Calculated properties

ordered W0.75Mo0.25O3 [#8], [100] axis strained uniaxially by -2.4% / DFT (PBEsol) (remark: doubtful) / hole effective mass mh* harmonically averaged over directions 1.624 m_0
K3RbCr2O8 [P-3m1] / DFT (PBE) (remark: doubtful) / hole effective mass mh* harmonically averaged over directions 4.746 m_0
LaScNb2O8 [I-4], +1.5% uniaxial strain along [001] / DFT (PBE) (remark: doubtful) / hole effective mass mh* harmonically averaged over directions 1.730 m_0
Zn4S3O [#8], (010) in-plane biaxial strain of +2.4% / DFT (PBE) / hole effective mass mh* harmonically averaged over directions 0.365 m_0
GeSi2C3 [#186] / DFT (PBE) / hole effective mass mh* harmonically averaged over directions 0.578 m_0
antifluorite Li2S / PBE+D3(BJ) / hole effective mass mh* harmonically averaged over directions 0.704 m_0 / GH 36.94 GPa / Hill Young's modulus EH 87.79 GPa / c11 92.45 GPa / c12 24.18 GPa
zirconium platinum sulfide (Zr3PtS8) [#166], (11-20) in-plane biaxial strain of -1% / GFN1-xTB (tight binding) / hole effective mass mh* harmonically averaged over directions 1.177 m_0
ordered Cs0.5K0.5Cl [#63] / DFT-LDA (remark: doubtful) / hole effective mass mh* harmonically averaged over directions 2.553 m_0